Computed values

crystal & symmetry & functional & DOS near EF (about ±0.4 eV) [states/eV per atom] \\
\hline
TaRhCu4 & F-43m, cubic & rev-vdW-DF2 & 0.388 \\
Sr3TaAl2O9 & P-3m1, trigonal & PBEsol & 0.349 \\